Q: What does r2SCAN molecular dynamics give for one impact of a neutral 25 eV Ne atom on Si(100)-(2×1), with one Br on each dimer atom (incident along the normal, on a line that passes 0.93 Å from Br 2.1 Å above the top and 0.70 Å from Si at the top, slab at 0 K, depths below the host's highest atom, negative above it) (remark: one trajectory, not a mean)?
A: The projectile–nearest-atom separation at 0.8 fs is 3.40 Å, the projectile–nearest-atom separation at 5 fs is 2.78 Å, the projectile–nearest-atom separation at 9.3 fs is 2.18 Å, the projectile–nearest-atom separation at 13.7 fs is 1.65 Å, the projectile–nearest-atom separation at 16.9 fs is 1.46 Å and the projectile–nearest-atom separation at 19.5 fs is 1.51 Å.

Q: What does r2SCAN molecular dynamics give for one impact of a neutral 25 eV Ar atom on hydroxylated monoclinic HfO2(-111), with 2.3 terminal OH and 2.3 bridging OH per nm², after 4.6 exchanges per nm² of OH for F (incident along the normal, on a line that passes 1.81 Å from O 0.2 Å below the top and 0.91 Å from O 1.0 Å below the top, slab at 0 K, depths below the host's highest atom, negative above it) (remark: one trajectory, not a mean)?
A: The projectile–nearest-atom separation at 45.9 fs is 2.13 Å, the projectile–nearest-atom separation at 87.1 fs is 2.38 Å, the projectile–nearest-atom separation at 120 fs is 3.11 Å, the projectile–nearest-atom separation at 135 fs is 3.26 Å and the projectile–nearest-atom separation at 165 fs is 3.36 Å.